{"formula": "Ca2RhZn3", "sg": "P63/mmc", "case": "(10-10) surface plane, film thickness 9.2 Å", "xc": "LDA", "remark": "doubtful: it includes the strain energy of another functional's geometry", "E_surf [J m-2]": 1.26}
{"formula": "Rb2LiIrH6", "sg": "P-3m1", "case": "(11-20) surface plane, film thickness 5.9 Å", "xc": "HSEsol+SOC", "electron affinity χ [eV]": 1.22}